O-precovered Mo(110) (θ = 0.5 ML, threefold hollows, 2×1 structure), MoCl5 adsorbed on a full inhibitor layer of (dimethylamino)trimethylsilane (bound by SiMe3(NMe2) → SiC3H9* + C2H6N*; 1.1 per nm²), less one molecule per cell,, 1.82 nm² cell, gas at 10 Pa; transition-state theory on r²SCAN+rVV10 (remark: not checked against measurements; with estimated vibrations); log₁₀ of the equilibrium fractional surface coverage of the undissociated molecule at 400 °C, reactions excluded 0.0
hydroxylated hexagonal La2O3(0001), with 10.0 OH per nm², (cyclopentadienyl)tris(dimethylamido)hafnium adsorbed, 1.20 nm² cell; r²SCAN+rVV10 (remark: includes a rearrangement of the surface; the slab has a lower form; the surface has many forms, and lower ones may exist); adsorption-induced change in cell dipole moment, positive with the positive end outward -0.52 e Å; ΔE_ZPE of adsorption 0.13 eV; adsorption entropy ΔS_ads at 250 °C and 1 bar, harmonic approximation -290 J/(mol K)
dried amorphous SiO2, with strained, exposed Si and 1.4 free OH per nm², reaction O-H* + Hf(MeCp)2Me(OMe) → O-Hf(MeCp)2(OMe)* + CH4 (Hf(MeCp)2Me(OMe) = methoxo(methyl)bis(methylcyclopentadienyl)hafnium), 1.45 nm² cell, gas at 10 Pa; transition-state theory on HSE06-D3(BJ)//r²SCAN+rVV10 (remark: r2SCAN+rVV10 missed its lab check on sticking probabilities; one patch of a glass that a learned potential made; the slab has a lower form; with estimated vibrations); log10 of the net rate per site in s⁻¹ at 150 °C, ignoring competing reactions -8.2; log10 of the net rate per site in s⁻¹ at 250 °C, ignoring competing reactions -4.1; log10 of the net rate per site in s⁻¹ at 350 °C, ignoring competing reactions -2.6; log10 of the net rate per site in s⁻¹ at 450 °C, ignoring competing reactions -2.9
hydroxylated monoclinic HfO2(-111), with 2.3 terminal OH and 2.3 bridging OH per nm², reaction O-H* + HfCp(NMe2)3 → O-Hf(NMe2)3* + CpH (HfCp(NMe2)3 = (cyclopentadienyl)tris(dimethylamido)hafnium), 1.31 nm² cell; ωB97M-V//r²SCAN+rVV10 (remark: not checked against measurements; the gaseous product is hardly bound there); ΔEr for forming the adsorbed products from the non-interacting reactants -1.82 eV